Computed values

Task: estimate the LAK result for the neutral Sc_Bi defect (site 2 of 2) in AlBi2ScO6 in R3 (30-atom supercell, elemental reference states) (remark: doubtful: it includes the strain energy of another functional's geometry).
Answer: defect formation energy -5.35 eV

Q: What does DFT-PBE give for a (11-20) slab of Pb3S2Se in P-3m1 (slab thickness = 6.4 Å)?
A: The surface energy is 0.52 J/m².

Q: What does DFT (LDA) give for Sn5Mn6MgGe in P6mm?
A: The net moment is 1.11 μB per atom.

Task: estimate the MACE-MPA-0 (machine-learned potential) result for YBiGa2O6 in R3.
Answer: shear modulus (Hill average) 54.96 GPa, Young's modulus (Hill average) 143.5 GPa, highest zone-centre vibration of the computed cell 618.0 cm⁻¹, energy of mixing from BiGaO3 and YGaO3 in the R3c structure 10.52 meV/atom, Poisson's ratio (Hill average) 0.305 and longitudinal speed of sound in a polycrystal 5.201 km/s